Computed values

bare (0001) face of ruthenium, reaction HfCp(OMe)3 → Hf(C5H5)(OMe)2* + OMe* (HfCp(OMe)3 = (cyclopentadienyl)trimethoxohafnium) at a full inhibitor layer of (dimethylamino)trimethylsilane (bound by SiMe3(NMe2) → SiC5H14N* + ½ H2; 1.9 per nm²), 1.57 nm² slab cell, gas phase at 10 Pa; transition-state theory on rev-vdW-DF2//r²SCAN+rVV10 (remark: not checked against measurements; from a constrained structure, not a true saddle; the inhibitors move aside, over an unknown barrier; the product can fall back, so it assumes a further step that takes 1 s; with estimated vibrations); lg(r_net / s⁻¹) per site, competing pathways excluded, T = 150 °C: -18.0; lg(r_net / s⁻¹) per site, competing pathways excluded, T = 250 °C: -18.3; lg(r_net / s⁻¹) per site, competing pathways excluded, T = 350 °C: -18.5
bare (110) face of tungsten, reaction [C2H3O2]* + Mo(NtBu)2(NMe2)2 → NMe2* + [C2H3O2]Mo(NtBu)2(NMe2)* (Mo(NtBu)2(NMe2)2 = bis(tert-butylimido)bis(dimethylamido)molybdenum) at a full inhibitor layer of acetic acid (bound by AcOH → C2H3O2* + ½ H2; 7.4 per nm²), 1.48 nm² slab cell, gas phase at 10 Pa; transition-state theory on rev-vdW-DF2//r²SCAN+rVV10 (remark: not checked against measurements; from a constrained structure, not a true saddle; the final products' energy is unknown; with estimated vibrations); lg(r_net / s⁻¹) per site, competing pathways excluded, T = 150 °C: -87.3; lg(r_net / s⁻¹) per site, competing pathways excluded, T = 250 °C: -71.9; lg(r_net / s⁻¹) per site, competing pathways excluded, T = 350 °C: -61.4
amorphous HfO2 with 6.7 OH/nm², reaction [C5H7O2]* + Hf(OtBu)4 → OtBu* + [C5H7O2]Hf(OtBu)3* (Hf(OtBu)4 = tetrakis(tert-butoxo)hafnium) at a full inhibitor layer of acetylacetone (enol) (bound by Hacac + OH* → C5H7O2* + H2O; 3.3 per nm²), less one molecule per cell,, 1.19 nm² slab cell, gas phase at 10 Pa; transition-state theory on HSE06-D3(BJ)//r²SCAN+rVV10 (remark: not checked against measurements; an unconfirmed saddle; crowded by its periodic images; one patch of a glass that a learned potential made; the product can fall back, so it assumes a further step that takes 1 s; with estimated vibrations); lg(r_net / s⁻¹) per site, competing pathways excluded, T = 150 °C: -22.2; lg(r_net / s⁻¹) per site, competing pathways excluded, T = 250 °C: -22.1; lg(r_net / s⁻¹) per site, competing pathways excluded, T = 350 °C: -22.0
amorphous TiO2 with 4.1 OH/nm², reaction O-H* + Ru(tmm)(CO)3 → O-Ru(CO)3(tmm·H)* (Ru(tmm)(CO)3 = tricarbonyl(trimethylenemethane)ruthenium) at a full inhibitor layer of aniline (bound by aniline + OH* → C6H6N* + H2O; 2.7 per nm²), less one molecule per cell,, 1.46 nm² slab cell, gas phase at 10 Pa; transition-state theory on r²SCAN+rVV10 (remark: not checked against measurements; an unconfirmed saddle; one patch of a glass that a learned potential made; the product can fall back, so it assumes a further step that takes 1 s; with estimated vibrations); lg(r_net / s⁻¹) per site, competing pathways excluded, T = 150 °C: -4.9; lg(r_net / s⁻¹) per site, competing pathways excluded, T = 250 °C: -6.3; lg(r_net / s⁻¹) per site, competing pathways excluded, T = 350 °C: -7.6
O-covered TiN(111) (1 ML O in the sites the next N layer would occupy), 1/3 of the O carrying H, reaction O-H* + AlMe2(OiPr) → O-AlMe2* + iPrOH (AlMe2(OiPr) = isopropoxodimethylaluminium), 0.93 nm² slab cell, gas phase at 10 Pa; transition-state theory on rev-vdW-DF2//r²SCAN+rVV10 (remark: this method missed its lab check on sticking probabilities; an upper limit; no saddle was found; with estimated vibrations); lg(r_net / s⁻¹) per site, competing pathways excluded, T = 150 °C: 4.4; lg(r_net / s⁻¹) per site, competing pathways excluded, T = 250 °C: 4.3; lg(r_net / s⁻¹) per site, competing pathways excluded, T = 350 °C: 4.2; lg(r_net / s⁻¹) per site, competing pathways excluded, T = 450 °C: 4.0
amorphous SiO2 with 4.1 OH/nm², reaction [C5H7O2]* + MoO2Cl2 → Cl* + [C5H7O2]MoO2Cl* at a full inhibitor layer of acetylacetone (enol) (bound by Hacac → C5H7O2* + H*; 0.7 per nm²), 1.45 nm² slab cell, gas phase at 10 Pa; transition-state theory on optB88-vdW//r²SCAN+rVV10 (remark: not checked against measurements; one patch of a glass that a learned potential made; the product can fall back, so it assumes a further step that takes 1 s; the slab has a lower form; with estimated vibrations); lg(r_net / s⁻¹) per site, competing pathways excluded, T = 250 °C: -17.9; lg(r_net / s⁻¹) per site, competing pathways excluded, T = 400 °C: -16.9; lg(r_net / s⁻¹) per site, competing pathways excluded, T = 550 °C: -16.2
amorphous Al2O3 with 7.2 OH per nm², reaction [C3H7O]* + MoO2Cl2 → Cl* + [C3H7O]MoO2Cl at a full inhibitor layer of isopropanol (bound by iPrOH + OH* → C3H7O* + H2O; 3.6 per nm²), 1.11 nm² cell, gas at 10 Pa; transition-state theory on HSE06-D3(BJ)//r²SCAN+rVV10 (remark: not checked against measurements; from a constrained structure, not a true saddle; one patch of a glass that a learned potential made; the constraint may raise the top; the slab has a lower form; the true top may be higher; with estimated vibrations); lg(r_net / s⁻¹) per site, competing pathways excluded, T = 250 °C: -1.4; lg(r_net / s⁻¹) per site, competing pathways excluded, T = 400 °C: -1.4; lg(r_net / s⁻¹) per site, competing pathways excluded, T = 550 °C: -1.4
H-terminated Si(100)-(2×1), one H per surface dimer atom, reaction GeH4 → GeH3* + H* (opening one of the surface's Si-Si bonds), 1.18 nm² slab cell, gas phase at 10 Pa; transition-state theory on rev-vdW-DF2//r²SCAN+rVV10 (remark: this method missed its lab check on sticking probabilities); lg(r_net / s⁻¹) per site, competing pathways excluded, T = 150 °C: -21.3; lg(r_net / s⁻¹) per site, competing pathways excluded, T = 250 °C: -16.8; lg(r_net / s⁻¹) per site, competing pathways excluded, T = 350 °C: -13.7; lg(r_net / s⁻¹) per site, competing pathways excluded, T = 450 °C: -11.4
a-Si3N4 with 4.3 NH2/nm² and 4.3 NH/nm², reaction N-H* + MoO2Br2 → N-MoO2Br* + HBr at a full inhibitor layer of acetic acid (bound by AcOH + NH2* → C2H3O2* + NH3; 4.3 per nm²), 1.16 nm² slab cell, gas phase at 10 Pa; transition-state theory on HSE06-D3(BJ)//r²SCAN+rVV10 (remark: not checked against measurements; its edge-sharing tetrahedra may be unusually reactive; one patch of a glass that a learned potential made; the slab has a lower form; with estimated vibrations); lg(r_net / s⁻¹) per site, competing pathways excluded, T = 250 °C: -3.8; lg(r_net / s⁻¹) per site, competing pathways excluded, T = 400 °C: -3.1; lg(r_net / s⁻¹) per site, competing pathways excluded, T = 550 °C: -2.6
hydroxylated monoclinic ZrO2(-111), with 4.5 bridging OH per nm², reaction Mo(NMe2)4 → Mo(NMe2)3* + NMe2* (with further changes of bonds; Mo(NMe2)4 = tetrakis(dimethylamido)molybdenum), 1.33 nm² cell, gas at 10 Pa; transition-state theory on rev-vdW-DF2//r²SCAN+rVV10 (remark: this method missed its lab check on sticking probabilities; a lower path may exist; includes a rearrangement of the surface; its electronic state is in doubt; other bonds change too; with estimated vibrations); lg(r_net / s⁻¹) per site, competing pathways excluded, T = 150 °C: -8.3; lg(r_net / s⁻¹) per site, competing pathways excluded, T = 250 °C: -7.9; lg(r_net / s⁻¹) per site, competing pathways excluded, T = 350 °C: -7.6; lg(r_net / s⁻¹) per site, competing pathways excluded, T = 450 °C: -7.3
amorphous InGaZnO4 with 6.9 OH/nm², reaction O-[C3H9Si]* + MoO2Cl2 → O-MoO2Cl* + [C3H9Si]Cl at a full inhibitor layer of (dimethylamino)trimethylsilane (bound by SiMe3(NMe2) + H* → SiC3H9* + C2H7N; 3.4 per nm²), 1.16 nm² slab cell, gas phase at 10 Pa; transition-state theory on HSE06-D3(BJ)//r²SCAN+rVV10 (remark: not checked against measurements; one patch of a glass that a learned potential made; the slab has a lower form; with estimated vibrations); lg(r_net / s⁻¹) per site, competing pathways excluded, T = 250 °C: -19.4; lg(r_net / s⁻¹) per site, competing pathways excluded, T = 400 °C: -15.6; lg(r_net / s⁻¹) per site, competing pathways excluded, T = 550 °C: -13.2
bare (110) face of molybdenum, reaction RuO4 → Ru* + O* + O* + O* + O*, 1.12 nm² slab cell, gas phase at 10 Pa; transition-state theory on r²SCAN+rVV10 (remark: this method missed its lab check on sticking probabilities); lg(r_net / s⁻¹) per site, competing pathways excluded, T = 150 °C: -19.9; lg(r_net / s⁻¹) per site, competing pathways excluded, T = 250 °C: -13.4; lg(r_net / s⁻¹) per site, competing pathways excluded, T = 350 °C: -9.1; lg(r_net / s⁻¹) per site, competing pathways excluded, T = 450 °C: -5.9
bare (111) face of copper, reaction Ru(tmm)(CO)3 → Ru(tmm)(CO)2* + CO* (Ru(tmm)(CO)3 = tricarbonyl(trimethylenemethane)ruthenium) at a full inhibitor layer of ethanol (bound by EtOH → C2H5O* + ½ H2; 4.7 per nm²), 1.48 nm² slab cell, gas phase at 10 Pa; transition-state theory on r²SCAN+rVV10 (remark: not checked against measurements; the inhibitors move aside, over an unknown barrier; the product can fall back, so it assumes a further step that takes 1 s; the top may be a constrained point on the way into the layer; with estimated vibrations); lg(r_net / s⁻¹) per site, competing pathways excluded, T = 150 °C: -15.7; lg(r_net / s⁻¹) per site, competing pathways excluded, T = 250 °C: -15.2; lg(r_net / s⁻¹) per site, competing pathways excluded, T = 350 °C: -14.9